trigonal Zn2MnAs2 (P-3m1) was studied in r2SCAN+rVV10, where its crystallographic density D_x equals 6.07 g cm⁻³, its E_hull (compound itself excluded from the hull) equals 38 meV atom⁻¹ and its atomization energy per atom equals 2.83 eV per atom. trigonal Cu2YLaGe2H2 (P-3m1) was studied in r²SCAN, where its crystallographic density D_x equals 6.62 g cm⁻³, its atomization energy per atom equals 4.18 eV per atom and its density of states at the Fermi energy equals 0.31 per eV per atom. trigonal Cu2ULiP2 (P-3m1) was studied in PBE, where its crystallographic density D_x equals 7.98 g cm⁻³, its E_hull (compound itself excluded from the hull) equals 19 meV atom⁻¹, its atomization energy per atom equals 4.23 eV per atom and its density of states at the Fermi energy equals 0.37 per eV per atom. Within r²SCAN, IrIn2 (Fm-3m) is found to have a crystallographic density D_x of 10.93 g cm⁻³, an atomization energy per atom of 4.26 eV per atom and a density of states at the Fermi energy of 0.49 per eV per atom.